Sr4SnO6 in R-3c, neutral O vacancy | r²SCAN | ΔM$_{tot}$ per vacancy: 0.00 Bohr magnetons
Al$_3$V$_3$O$_8$ in R3m, No. 160, neutral O-site vacancy (v$_\text{O}$) | r²SCAN | ΔM$_{tot}$ per vacancy: 0.27 Bohr magnetons
CoHf$_4$(AsO$_4$)$_6$ in R-3, No. 148, neutral O-site vacancy (VO) | r²SCAN+U | ΔM$_{tot}$ per vacancy: 0.00 Bohr magnetons
Cd$_2$I$_3$ in P-3m1, No. 164, neutral Cd-site vacancy (VCd) | r²SCAN+rVV10 | ΔM$_{tot}$ per vacancy: 0.00 Bohr magnetons
SnNb$_3$O$_6$ in P6$_3$, No. 173, neutral O-site vacancy (VO) | r²SCAN | ΔM$_{tot}$ per vacancy: 0.87 Bohr magnetons
Ti$_{33}$Ge$_2$Si$_{13}$ in I422, No. 97, neutral Ti-site vacancy (VTi) | r²SCAN | ΔM$_{tot}$ per vacancy: 0.00 Bohr magnetons
RbB$_4$CN$_3$ in Pccn, No. 56, neutral N-site vacancy (VN) | r²SCAN | ΔM$_{tot}$ per vacancy: 1 Bohr magnetons
Co$_5$Al$_3$Ge$_2$ in R-3m, No. 166, neutral Co-site vacancy (VCo) | r²SCAN | ΔM$_{tot}$ per vacancy: -0.46 Bohr magnetons